DFT results

- CoLaSb₂(1 0 0) surface [P4/nmm], film 10.9 angstroms in thickness: r²SCAN+rVV10 electron work function 4.02 eV
- Mo₂Ti₃Zn(1 0 1) surface [P4/mmm], film 9.0 angstroms in thickness: r²SCAN+SOC electron work function 3.35 eV
- Ag₄AuIn(112̄0) surface [P3m1], film 8.9 angstroms in thickness: SOGGA electron work function 4.19 eV
- CNSn₂Zr₄(112̄0) surface [P3̄m1], film 5.0 angstroms in thickness: HSE electron work function 3.19 eV
- Pt2AgTe3 [P-3m1], (0001) surface, 10.3 Å film: r²SCAN electron work function 4.73 eV
- AlGa₂LaPt(1 0 0) surface [Imm2], film 12.8 angstroms in thickness: rev-vdW-DF2 electron work function 4.10 eV
- Nb₂C (niobium subcarbide) [P3̄m1], (112̄0) surface, film 7.8 angstroms in thickness: GGA-PBEsol electron work function 3.44 eV
- In₂Pd₈Zn, film, in (110) orientation,, thickness t ≈ 12 Å (ordered-cell indices), Hg substitution at the outermost In sites: HSE electron work function 4.57 eV
- CoRu₃(101̄0) surface [P6₃/mmc], film 9.1 angstroms in thickness: PBEsol+SOC electron work function 4.97 eV
- Pd2Au6Al, (100) film, about 14 Å thick (on the ordered crystal's own axes): GGA-PBEsol electron work function 5.09 eV
- Ag₂CuSe₄Sn(1 0 0) surface [I4̄2m], film 5.7 angstroms in thickness: r²SCAN electron work function 5.21 eV
- WRuO4 [Cmmm], (100) surface, 10.2 Å film: GGA-PBEsol electron work function 5.55 eV